When the (0001) surface of Sn3Te4 [R-3m] is calculated with r²SCAN+rVV10, the surface energy is 0.17 J/m2. When the (110) face of tetragonal SrCu4Sn2 [I4/mcm] is calculated with r2SCAN meta-GGA, the work function is 2.57 eV. When cubic SrIn2O4 (strontium indate) [Fd-3m] is calculated with the study of doping limits (r²SCAN, against HSE06's band edges), the p-type doping limit above the valence-band top is 1.87 eV and the n-type doping limit below the conduction-band bottom is -0.77 eV. When V15AsP64 [C2] is calculated with r2SCAN meta-GGA, the bulk modulus is 78 GPa.